DFT results

crystal; space group; theory; quadrupole coupling size (Co) [MHz]; highest NQR line (Co) [MHz]
ZrCoPt2; #123; DFT (r2SCAN); 39.1; 8.37